{"compound": "near-interface O vacancy in Al2SiO5/GaN(0001)", "system": "3.3 Å into the amorphous Al2SiO5 from interface 2, the N face, (000-1), of GaN against Al2SiO5, at a site bonded to 1 Al + 1 Si, Fermi level at the VBM of GaN, against O2 molecules", "method": "DFT-r2SCAN", "remark": "one site in one model; a nearby site is lower; a lower state of another sort isn't counted; includes a wider rearrangement of the stack; a lower structure may be missing; not checked against measurements", "formation energy, charge state +2 [eV]": 1.95}
{"compound": "NiCl2* → NiCl* + Cl* on the Ni-terminated δ-Ni2Si(100) surface (b < a < c setting) with 13.4 Si/nm² preadsorbed", "system": "1.05 nm² cell", "method": "harmonic transition-state theory on RPBE//rev-vdW-DF2", "remark": "the surface itself rearranges; the saddle is mainly another motion than the bond's breaking", "log10 kb (s⁻¹ per site, unit coverages) at 300 °C": 3.2}
{"compound": "clean m-HfO2(-111)", "system": "reaction InMe2* → InMe* + Me* (further dissociation; following InMe3 → InMe2* + Me*; the grafted In is bonded to two O of the surface), 1.31 nm² cell", "method": "rev-vdW-DF2//r2SCAN+rVV10", "remark": "not checked against measurements", "ΔE [eV]": 1.12}
{"compound": "solid Al2O3", "space_group": "R-3c", "system": "etch reaction 1/2 Al2O3(s) + 3 HCl(g) + NMe3(g) → AlCl3(NMe3)(g) + 1.5 H2O(g)", "method": "r2SCAN+rVV10", "net reaction energy per atom removed [eV]": -0.42}
{"compound": "interstitial F at the Si-terminated NiSi2(111)/Si-terminated 3C-SiC(111) coincidence interface", "system": "one solute atom per 1.13 nm², matched at 9:13 surface cells, rotated by 13.9°, SiC strained by 2.9% and 2.9%", "method": "DFT-r2SCAN", "remark": "this method missed its lab check; an idealized interface, with no sites tried inside the SiC; the conductor would break within itself first; includes a transfer of charge that parted faces wouldn't have", "Rice-Wang change in work of separation per solute atom, solute on the SiC fracture surface (negative if embrittling) [eV]": -3.13, "change in ideal work of separation per unit area on solute segregation, solute remaining on the SiC surface [J/m²]": -0.44}
{"compound": "zinc-blende GaAs", "space_group": "F-43m", "system": "Pt on Ga's site, charge 0, spin 3/2, about Td symmetry, nucleus: Ga with 4 As at 2.45 to 2.46 Å, 8.01 Å from the atom with the most spin, mean of 12 alike", "method": "DFT-HSE06", "remark": "the ground state is unsure; the isotropic part lacks core polarization", "smallest-magnitude principal value of the ⁶⁹Ga hyperfine tensor [MHz]": 4.64, "middle principal value of A(⁶⁹Ga) by magnitude [MHz]": 4.68, "largest-magnitude principal value of the ⁶⁹Ga hyperfine tensor [MHz]": 6.48}
{"compound": "rutile SnO2", "space_group": "P42/mnm", "system": "In on Sn's site next to Sb on Sn's site, charge +1, spin 1/2, about Cs symmetry, nucleus: Sn with 6 O at 2.01 to 2.17 Å, 2.17 Å from the atom with the most spin", "method": "DD-PBE0 on HSE06 geometries", "spin-up minus spin-down electron count in the atom's Voronoi cell [electrons]": -0.006}
{"compound": "amorphous 2:3:1 indium-gallium-zinc oxide", "system": "O atom (bonded to 2 In and 2 Zn at 2.00 to 2.21 Å), defect-free, quenched sample 5", "method": "DFT-r2SCAN", "remark": "such values missed their lab check; a learned potential made the glass", "¹⁷O NMR quadrupolar coupling parameter C_Q [MHz]": 2.05, "EFG asymmetry parameter η": 0.36}